Simulation summary

Compound & Symmetry & Method & Average Cu-site bond length (9 nearest neighbors) [angstrom] \\
\hline
CuAuBi$_3$ & P2$_1$/m & DFT-r2SCAN & 2.830 \\